Mg9Zn2O10(OH)F [R-3m], (0001) surface, against: CdTe / band alignment (HSE06, as a correction to r²SCAN+rVV10) / electron injection barrier from CdTe at the most stable face (HSE06): 0.30 eV / VBO for holes coming from CdTe (HSE06, most stable face): 2.51 eV / HSE06 min(CBO, VBO) vs. CdTe: 0.30 eV
Ca3Mn2(CN2)5 [C2/m, monoclinic], (51-1) surface, against: CdTe / band alignment (HSE06, as a correction to r²SCAN+rVV10) / electron injection barrier from CdTe at the most stable face (HSE06): 3.43 eV / VBO for holes coming from CdTe (HSE06, most stable face): -0.87 eV / HSE06 min(CBO, VBO) vs. CdTe: -0.87 eV
KNaBi2Ti2O8 [P21], (100) surface, against: CdTe / band alignment (HSE06, as a correction to r²SCAN+rVV10) / electron injection barrier from CdTe at the most stable face (HSE06): 3.26 eV / VBO for holes coming from CdTe (HSE06, most stable face): -0.91 eV / HSE06 min(CBO, VBO) vs. CdTe: -0.91 eV
wurtzite MgTe, (10-10) surface, against: CdTe / band alignment (HSE06, as a correction to r²SCAN+rVV10) / electron injection barrier from CdTe at the most stable face (HSE06): 1.09 eV / VBO for holes coming from CdTe (HSE06, most stable face): 0.69 eV / HSE06 min(CBO, VBO) vs. CdTe: 0.69 eV
MgSnF6 [R-3], (01-12) surface, against: CdTe / band alignment (HSE06, as a correction to r²SCAN+rVV10) / electron injection barrier from CdTe at the most stable face (HSE06): -0.92 eV / VBO for holes coming from CdTe (HSE06, most stable face): 6.85 eV / HSE06 min(CBO, VBO) vs. CdTe: -0.92 eV
RbBa3Hf3O8F3 [P4/nmm], (001) surface, against: CdTe / band alignment (HSE06, as a correction to r²SCAN+rVV10) / electron injection barrier from CdTe at the most stable face (HSE06): 4.94 eV / VBO for holes coming from CdTe (HSE06, most stable face): -1.47 eV / HSE06 min(CBO, VBO) vs. CdTe: -1.47 eV
BiTiSbO6 [P312, trigonal], (0001) surface, against: CdTe / band alignment (HSE06, as a correction to r²SCAN+rVV10) / electron injection barrier from CdTe at the most stable face (HSE06): 1.61 eV / VBO for holes coming from CdTe (HSE06, most stable face): -0.09 eV / HSE06 min(CBO, VBO) vs. CdTe: -0.09 eV
wurtzite BeTe [P6_3mc, hexagonal], (10-10) surface, against: CdTe / band alignment (HSE06, as a correction to r²SCAN+rVV10) / electron injection barrier from CdTe at the most stable face (HSE06): 1.52 eV / VBO for holes coming from CdTe (HSE06, most stable face): -0.18 eV / HSE06 min(CBO, VBO) vs. CdTe: -0.18 eV